{"formula": "triclinic BaCo2(P2O7)2", "sg": "P-1", "xc": "r2SCAN+U and HSE06", "strongest infrared line [cm-1]": 1098, "strongest infrared line's intensity [km/mol]": 3813, "total infrared intensity [km/mol]": 21137, "highest polar longitudinal frequency [cm-1]": 1265}
{"formula": "Sr2Ga2SiO7", "sg": "P21", "xc": "r2SCAN", "remark": "without LO-TO splitting", "top optical phonon [cm-1]": 996}
{"formula": "tetragonal AgBiCr4O14", "sg": "I4", "xc": "r2SCAN+SOC", "remark": "The holes are so heavy that they may hop rather than move in bands, which the calculation assumes", "undoped Seebeck coefficient (900 K) [μV/K]": -850}
{"formula": "rhombohedral CaBi2HfO6", "sg": "R3", "xc": "r2SCAN", "remark": "without LO-TO splitting", "top optical phonon [cm-1]": 658}